{"compound": "Si(111) with all top-layer Si atoms singly H-terminated", "system": "reaction Si-H* + SiH3(NiPr2) → Si-SiH3* + HNiPr2 (ligand exchange on a hydrogen-ended surface), 1.15 nm² cell", "method": "RPBE//r2SCAN+rVV10", "remark": "not checked against measurements", "binding energy of the reactant to the surface (negative if bound) [eV]": 0.35, "energy of the separated products relative to the separated reactants [eV]": -0.07, "energy of the adsorbed products relative to the separated reactants, prior to desorption [eV]": 0.29, "energy required to desorb the gaseous product [eV]": -0.36}
{"compound": "the gas-phase dissociation SiF(NH3) → SiF + NH3", "method": "ωB97M-V//ωB97X-D3(BJ)", "remark": "not checked against measurements", "D_0 [eV]": 0.74}
{"compound": "orthorhombic Hf0.5Zr0.5O2(100) film on an amorphous Al2O3 substrate", "system": "Hf atom (bonded to 7 O at 2.07 to 2.29 Å; 1.0 Å into the orthorhombic Hf0.5Zr0.5O2 from the interface) in a stack", "method": "r2SCAN ΔSCF on HSE06 geometries", "remark": "atoms' shifts narrowly missed their lab check; one small model of the interface; the alloy is an ordered stand-in; the frozen core made Hf's shifts 21% too large in test molecules", "Hf 4f binding energy minus its mean value inside the orthorhombic Hf0.5Zr0.5O2 [eV]": 0.21}
{"compound": "gaseous GaH3(OMe2)", "system": "name: (dimethyl ether)trihydridogallium", "method": "ωB97M-V//ωB97X-D3(BJ)", "energy change on structural relaxation of the cation after vertical ionization [eV]": -1.08}
{"compound": "Mg-Nb co-doped wurtzite GaN with 33.3% Mg and 16.7% Nb on the cation sites", "system": "stress-free, one quasi-random Ga24Mg16Nb8N48 cell", "method": "r2SCAN+rVV10", "ECN of N": 3.8, "mean bond distance of N to its bonded neighbours [Å]": 1.983}
{"compound": "non-crystalline In–Ga–Zn oxide with [In]:[Ga]:[Zn] = 4:1:1", "system": "In atom (bonded to 6 O; 2.71 Å from the defect) at an O vacancy (charge 0; the missing O was bonded to 4 In; nearest metals In at 1.7 Å, In at 1.9 Å, In at 2.4 Å, In at 2.7 Å and In at 3.5 Å)", "method": "r2SCAN meta-GGA", "remark": "not checked against measurements; a learned potential made the glass; with the core hole its sign may differ", "initial-state indium 1s core-electron binding energy minus its mean value in the film without defects [eV]": 0.47, "initial-state In 1s core-level binding energy shift relative to the same atom in the defect-free structure [eV]": 0.34}
{"compound": "Ge(111), with one H on each top Ge atom", "system": "etch step (*Ge)SiHF2 + H2O(g) → *GeH + SiHF2(OH)(g) (H2O breaking the last Si-Ge back bond), 1.25 nm² cell", "method": "HSE06-D3(BJ)//r2SCAN+rVV10 with a ωB97M-V cluster correction", "remark": "r2SCAN+rVV10 missed its lab check on barriers", "activation energy Ea with respect to the adsorbed reactant state [eV]": 1.23, "ΔE‡ measured from the separated reactants [eV]": 0.98, "reverse activation energy relative to the adsorbed products [eV]": 2.06, "overall activation energy (maximum energy rise from any state to any later state, desorption included) [eV]": 1.23}
{"compound": "amorphous MoO3 with 4.1 OH per nm² (a model of molybdenum's native oxide)", "system": "reaction O-H* + HfCp(OMe)3 → O-Hf(OMe)3* + CpH (HfCp(OMe)3 = (cyclopentadienyl)trimethoxohafnium), 1.46 nm² cell, gas at 10 Pa", "method": "transition-state theory on optB88-vdW//r2SCAN+rVV10", "remark": "r2SCAN+rVV10 missed its lab check on sticking probabilities; includes a rearrangement of the surface; one patch of a glass that a learned potential made; with estimated vibrations", "decadic logarithm of the rate coefficient in s⁻¹ for reaction out of the adsorbed state at 250 °C": 5.8}